Simulation summary

Compound  Space group  Case  Method  Remark  Result
amorphous In-Ga-Zn-O (In:Ga:Zn = 3:2:1)  -  O atom (bonded to 1 In, 1 Ga and 1 Zn; 3.24 Å from the defect) at an O vacancy (charge 0; the missing O was bonded to 3 In and 1 Ga; nearest metals Ga at 1.4 Å, In at 1.8 Å, In at 2.3 Å, In at 2.9 Å and Ga at 3.7 Å)  LAK on r2SCAN geometries  such values missed their lab check; a learned potential made the glass; the structure isn't a minimum in HSE06  NQCC C_Q for ¹⁷O 4.60 MHz
gas-phase reaction Y(NiPr2)3 → Y(NHiPr)(NiPr2)2 + propene  -  -  ωB97M(2)//PBE0-D3(BJ)  not checked against measurements  enthalpy of reaction at 298 K 82.8 kJ mol⁻¹
Si(nPr)Cl3 adsorbed on TiN(111), with a full layer of O in the places of the next N, and H on one O in three  -  molecular adsorption, coverage 1.08 nm⁻²  r2SCAN+rVV10  an idealized termination  length of the shortest O-H···Cl H-bond, measured from the surface H atom to the acceptor 2.42 angstrom
L12 Al3Sc  Pm-3m  -  RPBE  not checked against measurements  square of the Drude plasma energy, (ħω_p)² 32.0 eV²
a-InGaZnO4 cooled at a rate of 270 × 10¹² K/s  -  Ga atom (bonded to 4 O; 3.79 Å from the defect) at an O vacancy (charge 0; the missing O was bonded to 2 Ga and 1 Zn; nearest metals Zn at 1.6 Å, Ga at 1.8 Å, Ga at 1.8 Å, Zn at 3.2 Å and In at 3.4 Å)  HSE06 on r2SCAN geometries  such values missed their lab check; a learned potential made the glass  ⁷¹Ga quadrupole coupling constant (C_Q) 8.3 MHz
Zr4Al3  P6/mmm  r2SCAN lattice parameters and atomic positions  r2SCAN  -  Sharvin conductance per unit area through the (0001) plane 0.493 ×10¹⁵ S/m²; Sharvin conductance per unit area through the (10-10) plane 0.339 ×10¹⁵ S/m²; Sharvin conductance per unit area through the (11-20) plane 0.336 ×10¹⁵ S/m²; Sharvin conductance per unit area through the (10-11) plane 0.477 ×10¹⁵ S/m²
polar o-ZrO2 with 6.25% of the cations replaced by Gd and 1.56% of the O sites left vacant as compensation  -  in-plane lattice fixed to the polar phase's (111) plane at -1% biaxial strain, most stable orientation of this phase, one Zr30Gd2O63 special quasirandom structure  r2SCAN+rVV10  -  volume/cation 34.09 Å3; mean of the two in-plane normal stresses (positive in tension) -3.0 GPa
hydroxylated monoclinic ZrO2(-111) with 4.5 bridging OH nm⁻²  -  reaction C4H9S* + H2 → BuSH + H* at a full inhibitor layer of butanethiol (bound by BuSH + OH* → C4H9S* + H2O; 3.0 per nm²), 1.33 nm² supercell, gas pressure 10 Pa  transition-state theory on rev-vdW-DF2//r2SCAN+rVV10  r2SCAN+rVV10 missed its lab check on layers' densities and losses; a higher saddle may lie on the way; the loss may only thin the layer; the reference surface relaxed to a lower form; the surface rearranged as it relaxed  log10(r_net / s⁻¹) per site at 150 °C, competing reactions neglected -13.5; log10(r_net / s⁻¹) per site at 250 °C, competing reactions neglected -9.4; log10(r_net / s⁻¹) per site at 350 °C, competing reactions neglected -6.6; log10(r_net / s⁻¹) per site at 450 °C, competing reactions neglected -4.6